Computed values

formula & symmetry & theory & energy separation ΔE to the next valence band [eV] \\
\hline
Cd3HgTe4 & No. 121 & r2SCAN+rVV10 & 0.00 \\